Within B3LYP-D4/C-PCM with no outer waters, aqueous [Au(C3H4N2)2(H2O)2]³⁺ (square planar, singlet, ligand bound by 2 ring N, protonated at ring N ×2; ligand, in any protonation state: imidazole) is found to have a bond length from Au to the ligand's ring N of 1.978 Å and a bond length from Au to water of 2.056 Å.